Calculated properties

We ran DFT (PBE) on a Rb atom occupying a Ba lattice site in BaAl₄ (Immm) (20% Rb-doped, under -3% (100) epitaxial strain) and found that its density of states N(E) averaged over approximately E_F ± 0.4 eV is 0.291 states/eV per atom.

We ran DFT (PBEsol) on a neutral C vacancy (next to 6 Ta) in Ta2NbC3 (P-3m1) (24-atom cell) and found that its density of states N(E) averaged over approximately E_F ± 0.4 eV is 0.366 states/eV per atom.

We ran PBEsol+SOC on TiWAl₄ (Fdd2) and found that its density of states N(E) averaged over approximately E_F ± 0.4 eV is 0.598 states/eV per atom.

When Na₄Cu₂Ti₂S₇Cl (Pmm2) (middle dopant pair) is calculated with DFT (PBEsol), the density of states N(E) averaged over approximately E_F ± 0.4 eV is 0.452 states/eV per atom.

When a B atom occupying a C lattice site (next to 4 Si) in GeSi₂C₂Sn (P3m1) (on 1 of 8 sublattice sites) is calculated with DFT (PBEsol), the density of states N(E) averaged over approximately E_F ± 0.4 eV is 0.086 states/eV per atom.

When Hf6TaC7 (C2/m) is calculated with DFT (PBE), the density of states N(E) averaged over approximately E_F ± 0.4 eV is 0.176 states/eV per atom.

When TiV₃Al₂C₂ (P3m1) is calculated with optB88-vdW, the density of states N(E) averaged over approximately E_F ± 0.4 eV is 0.526 states/eV per atom.

We ran DFT (PBE) on a neutral C-site vacancy in Si₂CGe (P4̄m2) (calculated in a cell of 32 atoms) and found that its density of states N(E) averaged over approximately E_F ± 0.4 eV is 0.270 states/eV per atom.